According to r²SCAN+U, tetragonal CoLa₂O₄ (I4/mmm) has a formation energy of -3.02 eV/atom.